| Compound | Symmetry | Case | Method | Remark | Isotropic ⁸⁹Y hyperfine coupling a [MHz] | Axial ⁸⁹Y hyperfine coupling b (A∥ = a + 2b) [MHz] |
|---|---|---|---|---|---|---|
| cubic Y2O3 | Ia-3 | Al on Y's site, charge +2, spin 1, on the Y site with 6 O at a mean 2.28 Å, about C2 symmetry, nucleus: Y with 6 O at 2.22 to 2.48 Å, 2.34 Å from the atom with the most spin, mean of 2 alike | DD-PBE0 on HSE06 geometries | the isotropic part lacks core polarization | 2.74 | 0.11 |